We ran r2SCAN+rVV10 on ZrO2 (Pca2₁) doped with Sn at 25% of the cation sublattice (zero external stress, random alloy modelled by one Zr24Sn8O64 SQS) and found that its density (ρ) is 6.305 g cm⁻³ and its effective polar-mode frequency is 288 cm⁻¹.
We ran r2SCAN+rVV10 on monoclinic (P21/c) HfO2 with Y on 3.12% of the cation sites and Nb on 3.12% of the cation sites (stress-free, one quasi-random Hf30YNbO64 cell) and found that its density (ρ) is 9.916 g cm⁻³ and its effective polar-mode frequency is 343 cm⁻¹.